Calculated properties

[r2SCAN+rVV10] SiO2(101) (α-cristobalite, 4.9 single silanols/nm²), band of the O-H stretch of OH bonded to Hf (one mode per cell) at the reacting site after the step Hf-O-H* + AlMe3 → Hf-O-AlMe2* + CH4 (earlier: HfCl4 binds at O-H and loses Cl as HCl, then H2O replaces the grafted group's Cl with OH, releasing HCl (three times)), 1.6 nm² per periodic cell (remark: the product may have lower forms): ⟨d⟩ of the stretching bonds = 0.958 angstrom, axial component of the bond's Cartesian interatomic force constant = 51.4 eV/Å²